Calculated properties

## Ge-Ge bond cleavage by F⁻ in the germanium cluster model GeH<sub>2</sub>(GeH<sub>3</sub>)-GeH<sub>3</sub> in water, 1 further explicit water, etchant at 1 mol/L, direct path with no adduct
ωB97M-V/SMD//B3LYP-D4 results
remark: this method missed its lab check; the change with temperature is unreliable; with so few waters the barrier may be far off; ωB97M-V's barriers for Ge and SiGe are far above those from measured etch rates
Gibbs energy barrier at 80 °C (largest rise from the reactants or any minimum reached first): 130.1 kJ/mol
log10 of the Eyring rate per bond in s⁻¹ (80 °C, 1 mol/L of etchant): -6.4

## oxidation of the silicon model compound SiH(SiH<sub>3</sub>)<sub>2</sub>–H at the Si–H bond with HO<sub>2</sub>⁻ in water, no further explicit waters, etchant at 1 mol/L, multistep oxidation
ωB97M-V/SMD//B3LYP-D4 results
remark: this method missed its lab check; the change with temperature is unreliable; probably too high, as this functional overestimates saddles with a long O-O bond; with so few waters the barrier may be far off
Gibbs energy barrier at 80 °C (largest rise from the reactants or any minimum reached first): 64.0 kJ/mol
log10 of the Eyring rate per bond in s⁻¹ (80 °C, 1 mol/L of etchant): 3.4

## Ge-H bond breaking of GeH<sub>2</sub>(SiH<sub>3</sub>)-H, modeling SiGe, by HF together with H<sub>3</sub>O⁺ in aqueous medium, 3 further explicit waters, etchant at 1 mol/L, its parts already together, direct path with no adduct
ωB97M-V/SMD//B3LYP-D4 results
remark: this method missed its lab check; the change with temperature is unreliable; ωB97M-V's barriers for Ge and SiGe are far above those from measured etch rates
Gibbs energy barrier at 80 °C (largest rise from the reactants or any minimum reached first): 143.9 kJ/mol
log10 of the Eyring rate per bond in s⁻¹ (80 °C, 1 mol/L of preassociated etchant): -8.4

## the aqueous oxidation of the Ge-H bond of GeH2(SiH3)-H (a cluster model of SiGe) by H2O2 with HF, 3 further explicit waters, etchant at 1 mol/L, its parts already together, one-step oxidation
ωB97M-V/SMD//B3LYP-D4 results
remark: this method missed its lab check; the change with temperature is unreliable; B3LYP-D4 and ωB97M-V disagree, so the saddle may be misplaced; probably too high, as this functional overestimates saddles with a long O-O bond; ωB97M-V's barriers for Ge and SiGe are far above those from measured etch rates
Gibbs energy barrier at 80 °C (largest rise from the reactants or any minimum reached first): 161.4 kJ/mol
log10 of the Eyring rate per bond in s⁻¹ (80 °C, 1 mol/L of preassociated etchant): -11.0

## Ge-H scission in the SiGe cluster model Ge(SiH<sub>3</sub>)<sub>3</sub>-H by H2O, assisted by NH<sub>3</sub>, in water, 3 further explicit waters, etchant at 1 mol/L, direct path with no adduct
ωB97M-V/SMD//B3LYP-D4 results
remark: this method missed its lab check; the change with temperature is unreliable; ωB97M-V's barriers for Ge and SiGe are far above those from measured etch rates
Gibbs energy barrier at 80 °C (largest rise from the reactants or any minimum reached first): 157.6 kJ/mol
log10 of the Eyring rate per bond in s⁻¹ (80 °C, 1 mol/L of etchant): -10.4

## the aqueous cleavage of the Ti-N bond of TiF3-NHTi(OH)3 (a cluster model of the oxidised surface of a nitride of Ti) by OH⁻, 3 further explicit waters, etchant at 1 mol/L, hydrolysis
ωB97M-V/SMD//B3LYP-D4 results
remark: this method missed its lab check; the change with temperature is unreliable; rough, as its top isn't a saddle; the metal has fewer neighbors than in many solids, so may react far more easily than its film; the metal may hold too few waters; ωB97M-V's barriers on metals are below measured ones; forms with a further bridge, which can be much lower, were left out
Gibbs energy barrier at 80 °C (largest rise from the reactants or any minimum reached first): 26.7 kJ/mol
log10 of the Eyring rate per bond in s⁻¹ (80 °C, 1 mol/L of etchant): 8.9

## water-induced Si–O bond scission in aqueous SiF<sub>3</sub>-OSiH<sub>3</sub> (a molecular model of SiO<sub>2</sub>), 1 further explicit water, in pure water, associative path
ωB97M-V/SMD//B3LYP-D4 results
remark: this method missed its lab check; the change with temperature is unreliable
Gibbs energy barrier at 80 °C (largest rise from the reactants or any minimum reached first): 62.4 kJ/mol
log10 of the Eyring rate per bond in s⁻¹ (80 °C, in pure water): 3.6
Gibbs energy barrier at 160 °C (largest rise from the reactants or any minimum reached first): 75.6 kJ/mol
log10 of the Eyring rate per bond in s⁻¹ (160 °C, in pure water): 3.8

## the aqueous cleavage of the Si-N bond of Si(NH2)F2-N(SiH3)2 (a cluster model of silicon nitride) by H3PO4 with H3O⁺, 3 further explicit waters, etchant at 1 mol/L, its parts already together, associative path
ωB97M-V/SMD//B3LYP-D4 results
remark: this method missed its lab check; the change with temperature is unreliable; probably overstates the barrier, as another protonated group would leave first; ωB97M-V's Si-N barriers are far below those from measured etch rates
Gibbs energy barrier at 80 °C (largest rise from the reactants or any minimum reached first): 32.3 kJ/mol
log10 of the Eyring rate per bond in s⁻¹ (80 °C, 1 mol/L of preassociated etchant): 8.1
Gibbs energy barrier at 160 °C (largest rise from the reactants or any minimum reached first): 38.4 kJ/mol
log10 of the Eyring rate per bond in s⁻¹ (160 °C, 1 mol/L of preassociated etchant): 8.3

## the aqueous cleavage of the Ge-H bond of GeH2(GeH3)-H (a cluster model of germanium) by water (helped by NH3), 3 further explicit waters, etchant at 1 mol/L, direct path with no adduct
ωB97M-V/SMD//B3LYP-D4 results
remark: this method missed its lab check; the change with temperature is unreliable; ωB97M-V's barriers for Ge and SiGe are far above those from measured etch rates
Gibbs energy barrier at 80 °C (largest rise from the reactants or any minimum reached first): 159.2 kJ/mol
log10 of the Eyring rate per bond in s⁻¹ (80 °C, 1 mol/L of etchant): -10.7

## the aqueous cleavage of the Ga-N bond of GaCl2(H2O)-NHGa(OH)2(H2O) (a cluster model of GaN) by HF with H3O⁺, 3 further explicit waters, etchant at 1 mol/L, its parts already together, a path on which the metal first binds the new group
ωB97M-V/SMD//B3LYP-D4 results
remark: this method missed its lab check; the change with temperature is unreliable; the metal has fewer neighbors than in many solids, so may react far more easily than its film; the metal may hold too few waters; ωB97M-V's barriers on metals are below measured ones; forms with a further bridge, which can be much lower, were left out
Gibbs energy barrier at 80 °C (largest rise from the reactants or any minimum reached first): 64.7 kJ/mol
log10 of the Eyring rate per bond in s⁻¹ (80 °C, 1 mol/L of preassociated etchant): 3.3

## aqueous cleavage of the Ge-Ge bond of GeH2-Ge on an edge of a ten-atom cage cut from germanium and capped with H, as on a (100) face (a cluster model of germanium) by OH⁻, 3 further explicit waters, etchant at 1 mol/L, direct path with no adduct
ωB97M-V/SMD//B3LYP-D4 results
remark: this method missed its lab check; the change with temperature is unreliable; ωB97M-V's barriers for Ge and SiGe are far above those from measured etch rates
Gibbs energy barrier at 80 °C (largest rise from the reactants or any minimum reached first): 127.1 kJ/mol
log10 of the Eyring rate per bond in s⁻¹ (80 °C, 1 mol/L of etchant): -5.9

## Si–Br bond cleavage by F⁻ in Si(SiH<sub>3</sub>)<sub>3</sub>–Br (a cluster model of halogen-etched silicon) in aqueous solution, 6 further explicit waters, etchant at 1 mol/L, associative path
ωB97M-V/SMD//B3LYP-D4 results
remark: this method missed its lab check; the change with temperature is unreliable; rough, as its top isn't a saddle
Gibbs energy barrier at 80 °C (largest rise from the reactants or any minimum reached first): 30.1 kJ/mol
log10 of the Eyring rate per bond in s⁻¹ (80 °C, 1 mol/L of etchant): 8.4

## the aqueous cleavage of the Si-N bond of Si(NH2)2-NH in the ring Si(NH2)2NH(SiH2NH)3 (a cluster model of silicon nitride) by F⁻, 3 further explicit waters, etchant at 1 mol/L, associative path
ωB97M-V/SMD//B3LYP-D4 results
remark: this method missed its lab check; the change with temperature is unreliable; ωB97M-V's Si-N barriers are far below those from measured etch rates
Gibbs energy barrier at 80 °C (largest rise from the reactants or any minimum reached first): 101.8 kJ/mol
log10 of the Eyring rate per bond in s⁻¹ (80 °C, 1 mol/L of etchant): -2.2

## aqueous cleavage of the Si-O bond of Si(OH)2-O in the ring Si(OH)2O(SiH2O)3 (a cluster model of SiO2) by two HF, 3 further explicit waters, etchant at 1 mol/L, its parts already together, associative path
ωB97M-V/SMD//B3LYP-D4 results
remark: this method missed its lab check; the change with temperature is unreliable
Gibbs energy barrier at 80 °C (largest rise from the reactants or any minimum reached first): 64.8 kJ/mol
log10 of the Eyring rate per bond in s⁻¹ (80 °C, 1 mol/L of preassociated etchant): 3.3

## the aqueous cleavage of the Sc-N bond of ScCl2(H2O)-NHSc(OH)2(H2O) (a cluster model of ScN) by HF2⁻, 3 further explicit waters, etchant at 1 mol/L, a path on which the metal first binds the new group
ωB97M-V/SMD//B3LYP-D4 results
remark: this method missed its lab check; the change with temperature is unreliable; rough, as its top isn't a saddle; the metal has fewer neighbors than in many solids, so may react far more easily than its film; the metal may hold too few waters; ωB97M-V's barriers on metals are below measured ones; forms with a further bridge, which can be much lower, were left out
Gibbs energy barrier at 80 °C (largest rise from the reactants or any minimum reached first): 61.2 kJ/mol
log10 of the Eyring rate per bond in s⁻¹ (80 °C, 1 mol/L of etchant): 3.8

## aqueous oxidation of the Si-H bond of Si-H on the dimer of a nine-atom cage cut from Si(100) and capped with H (a cluster model of silicon) by H2O2 with F⁻, 3 further explicit waters, etchant at 1 mol/L, its parts already together, multistep oxidation
ωB97M-V/SMD//B3LYP-D4 results
remark: this method missed its lab check; the change with temperature is unreliable
Gibbs energy barrier at 80 °C (largest rise from the reactants or any minimum reached first): 140.8 kJ/mol
log10 of the Eyring rate per bond in s⁻¹ (80 °C, 1 mol/L of preassociated etchant): -8.0

## H<sub>3</sub>PO<sub>4</sub>-mediated Ge–O bond cleavage in Ge(GeH<sub>3</sub>)<sub>2</sub>(OH)–OGeH<sub>3</sub> in water, a cluster model of germanium's native oxide, 3 further explicit waters, etchant at 1 mol/L, associative path
ωB97M-V/SMD//B3LYP-D4 results
remark: this method missed its lab check; the change with temperature is unreliable
Gibbs energy barrier at 80 °C (largest rise from the reactants or any minimum reached first): 51.5 kJ/mol
log10 of the Eyring rate per bond in s⁻¹ (80 °C, 1 mol/L of etchant): 5.2
Gibbs energy barrier at 160 °C (largest rise from the reactants or any minimum reached first): 69.0 kJ/mol
log10 of the Eyring rate per bond in s⁻¹ (160 °C, 1 mol/L of etchant): 4.6